Calculations on a film with its surfaces parallel to the (001) planes of ThN (about 13 Å thick) with r²SCAN yield a theoretical band gap of 0.00 eV.
Calculations on CuCdGaS3 (space group Cm) with WC (remark: doubtful: the gap is so narrow that the bands may be crossed or inverted) yield a theoretical band gap of 0.14 eV.